First-principles data

## Ni6InSb (space group P-6m2)
PET-OMat-S (machine-learned potential) results
compression modulus: 157 GPa

## Ta4NbV2 (space group #65)
GGA-PBEsol results
compression modulus: 201 GPa

## ZnSiN2 (space group I-42d)
HSE06 results
compression modulus: 216 GPa

## ordered CaGa2Se2.5S1.5 (space group #1)
PET-MAD-S 1.6 (machine-learned potential) results
compression modulus: 38 GPa

## La2YCd3 (space group P-3m1)
PET-MAD-S 1.6 (machine-learned potential) results
compression modulus: 52 GPa

## Ga2AlBSb4 (space group P3m1)
PET-OMat-S (machine-learned potential) results
compression modulus: 52 GPa

## Co4Ga3Ge (space group #123)
PET-OMat-S (machine-learned potential) results
compression modulus: 162 GPa

## TiCuCoAl (space group #216)
GGA-PBEsol results
compression modulus: 173 GPa

## Mg3HgS4 (space group P-43m)
LDA results
compression modulus: 63 GPa

## VZrSnSe6 (space group #146)
rVV10 results
compression modulus: 34 GPa

## ordered AlSnSe0.5S1.5 (space group #42)
GGA-PBEsol results
compression modulus: 42 GPa

## FeScF6 (space group R-3)
MACE-MPA-0 (machine-learned potential) results
compression modulus: 34 GPa